DFT results

[r²SCAN (our DFT code, on a learned potential's structure)] copper Σ5(210) boundary with an interstitial sulfur impurity at site #3: area-specific resistance (ASR) = 0.8479 fΩ m²
[r²SCAN (CP2K, on a learned potential's structure)] (10-11) grain boundary of ruthenium: area-specific resistance (ASR) = 0.271 fΩ m²
[LDA (SIESTA, unrelaxed, minimal basis)] structure 2 of the Mo Σ11(332) boundary with S occupying interstice 1: area-specific resistance (ASR) = 0.555 fΩ m²
[LDA (SIESTA, unrelaxed, minimal basis)] a (10-13) grain boundary in Ru with S in hole 1: area-specific resistance (ASR) = 0.3277 fΩ m²
[LDA (SIESTA, on a learned potential's structure, single-ζ)] Ru (11-23) grain boundary with F at interstitial site 1: area-specific resistance (ASR) = 0.6523 fΩ m²
[LDA (CP2K, on a learned potential's structure)] a Σ3 twist (110) grain boundary in Cu, second form, with its roomy atom taken out and its tight atom taken out, in a 2-fold cell: area-specific resistance (ASR) = 0.2472 fΩ m²
[LDA (CP2K, on a learned potential's structure)] Σ13(510) GB in Mo: area-specific resistance (ASR) = 0.5467 fΩ m²
[LDA (SIESTA, unrelaxed, basis: double-ζ polarised)] Ir Σ5(210) grain boundary with substitutional P at the tight site: area-specific resistance (ASR) = 0.8813 fΩ m²
[LDA (CP2K, on a learned potential's structure)] a (11-22) grain boundary in Ru with C in hole 2: area-specific resistance (ASR) = 0.6066 fΩ m²
[LDA (CP2K, unrelaxed, minimal basis)] Σ13(510) Mo grain boundary with C at interstitial site 1: area-specific resistance (ASR) = 0.4227 fΩ m²
[LDA (SIESTA, unrelaxed, minimal basis)] Σ11(113) grain boundary in rhodium with boron occupying interstitial position 1: area-specific resistance (ASR) = 0.2634 fΩ m²
[LDA (SIESTA, on a learned potential's structure, single-ζ, transmission mesh ang: 220)] Σ5(310) tungsten grain boundary with boron segregated to interstitial site 1 in a 3-fold supercell: area-specific resistance (ASR) = 1.048 fΩ m²
[LDA (SIESTA, on a learned potential's structure, single-ζ)] a Σ11(113) grain boundary in Cu with S in hole 2 and O for its tight atom, in a 2-fold cell: area-specific resistance (ASR) = 1.548 fΩ m²
[LDA (CP2K, unrelaxed, basis: double-ζ polarised)] Σ17(410) grain boundary in molybdenum containing an interstitial oxygen impurity at site 1: area-specific resistance (ASR) = 0.8521 fΩ m²
[LDA (SIESTA, unrelaxed, basis: double-ζ polarised, transmission mesh ang: 130)] C-doped Cu Σ11(113) grain boundary (interstitial site 1, 3-fold cell): area-specific resistance (ASR) = 0.4321 fΩ m²
[r²SCAN (our DFT code, on a learned potential's structure)] Σ7(123) GB in Ir: area-specific resistance (ASR) = 0.6907 fΩ m²